DFT results

C7H5Br2NS (space group P2_1/c) by r²SCAN+rVV10 shifted to the HSE06 gap -> RI at 589 nm (along b) 1.81, n at 589 nm along the indicatrix axis 20° from the crystallographic c axis 1.90, principal refractive index at 589 nm (29° from a) 2.17
BaYAgS3 (space group P2_1/m) by r²SCAN+rVV10 shifted to the HSE06 gap -> principal refractive index at 589 nm (26° from a) 2.50, RI at 589 nm (along b) 2.53, n at 589 nm along the indicatrix axis 42° from the crystallographic c axis 2.54
ZnPdCl6 (space group P-31c) by r²SCAN+rVV10 shifted to the HSE06 gap -> n(E ⊥ c) at 589 nm 2.59, real part of the refractive index for E ∥ c at 589 nm 2.52
Li2Mn3PuS6 (space group C2/m) by r²SCAN shifted to the HSE06 gap -> n at 589 nm along the indicatrix axis 39° from the crystallographic c axis 2.67, index of refraction at 589 nm along a principal axis tilted 40° from b 2.90, principal refractive index at 589 nm (44° from a) 2.85
Li4CrSbO6 (space group C2) by r²SCAN+U shifted to the HSE06 gap -> refractive index along c* at a wavelength of 589 nm 1.85, index of refraction at 589 nm along a principal axis tilted 5° from b 1.92, principal refractive index at 589 nm (5° from a) 1.92
IrSi3As2 (space group P1) by r²SCAN shifted to the HSE06 gap -> n at 589 nm along the indicatrix axis 33° from the crystallographic c axis 4.49, index of refraction at 589 nm along a principal axis tilted 32° from b 4.44, principal refractive index at 589 nm (45° from a) 4.53
Cs4ErY3Se8 (space group R-3m) by r²SCAN+rVV10 shifted to the HSE06 gap -> n(E ⊥ c) at 589 nm 2.44, real part of the refractive index for E ∥ c at 589 nm 2.36
C20H24 (space group R-3) by r²SCAN+rVV10 shifted to the HSE06 gap -> n(E ⊥ c) at 589 nm 1.75, real part of the refractive index for E ∥ c at 589 nm 1.80
LiNpF4 (space group C2/c) by r²SCAN shifted to the HSE06 gap -> principal refractive index at 589 nm (4° from a) 1.56, index of refraction at 589 nm almost perpendicular to the ab-plane 1.58, RI (λ = 589 nm, close to the ac-plane normal) 1.60
Cu5SnO4(BO3)2 (space group P21/c) by r²SCAN shifted to the HSE06 gap -> principal refractive index at 589 nm (10° from a) 1.93, RI at 589 nm (along b) 2.15, n at 589 nm along the indicatrix axis 14° from the crystallographic c axis 2.15
Ga7S10 (space group R32) by r²SCAN shifted to the HSE06 gap -> n(E ⊥ c) at 589 nm 2.39, real part of the refractive index for E ∥ c at 589 nm 2.42
Ce4MoO10 (space group R-3m) by r²SCAN+U shifted to the HSE06 gap -> n(E ⊥ c) at 589 nm 2.75, real part of the refractive index for E ∥ c at 589 nm 2.79
NaGdCoWO6 (space group P2_1) by r²SCAN+U shifted to the HSE06 gap -> index of refraction at 589 nm almost perpendicular to the ab-plane 2.17, principal refractive index at 589 nm (9° from a) 2.22, RI at 589 nm (along b) 2.24
strontium manganese trioxide (space group P6_3mc) by r²SCAN+U shifted to the HSE06 gap -> n(E ⊥ c) at 589 nm 2.12, real part of the refractive index for E ∥ c at 589 nm 2.42
Ra2NH (space group P-3m1) by r²SCAN+rVV10 shifted to the HSE06 gap -> n(E ⊥ c) at 589 nm 3.02, real part of the refractive index for E ∥ c at 589 nm 3.05
Ti3O3N2 (space group Cm) by r²SCAN shifted to the HSE06 gap -> principal refractive index at 589 nm (44° from a) 2.71, n at 589 nm along the indicatrix axis 43° from the crystallographic c axis 2.83, RI at 589 nm (along b) 2.86